Within DFT (PBEsol), the (010) facet of AgCrSrTe3 (space group No. 11) (d_slab = 4.2 Å) is found to have a surface energy γ of 0.41 J/m².

Within PET-OMat-S (machine-learned potential), the (100) facet of Ir2La5Zn5 (space group No. 12) (d_slab = 11.5 Å) is found to have a surface energy γ of 0.80 J/m².